Crystal	Symmetry	Case	Functional	Remark	Result
Al2Se5	C2/m	neutral Se-site vacancy (3-fold site), Se-rich case, periodic cell with 42 atoms	rVV10	doubtful: the cell's symmetry or starting geometry may have kept it from a lower structure	formation energy 3.1 eV
IrLa2	P-3m1	-	r²SCAN	-	density of states within about 0.2 eV of the Fermi level 0.730 states/eV per atom; mean Fermi velocity 4.177 10⁵ m/s
Cd3Zn3S4Se2	C2	(100) surface, 18.1 Å film	r2SCAN+SOC	-	electron affinity 4.1 eV
Al2GaTe3	C2/m	ultrathin sheet, number of layers: 1	r2SCAN+D3(BJ)	-	electron affinity 3.2 eV
Ge3N4	P31c	Nb substituting for Ge (site 2 of 2), 1 in 12	B3PW91	-	calculated widest gap near the Fermi level 2.236 eV; calculated gap between filled and empty levels 1.329 eV; net spin moment of the cell 1 μB; largest spin moment on one atom 0.703 μB
PtAuAg2	R-3m	-	r2SCAN+rVV10	-	density of states within about 0.2 eV of the Fermi level 0.329 states/eV per atom; mean Fermi velocity 10.06 10⁵ m/s
Ga6InSb7	R3m	neutral Cu in an interstitial position, 42-atom simulation cell, with respect to the elemental phases	MS1	doubtful: it includes the strain energy of another functional's geometry	formation energy 1.2 eV
SnZnCa(10-10)	P6_3mc	4.0 Å slab	HSE06	-	density of states within about 0.2 eV of the Fermi level 0.244 states/eV per atom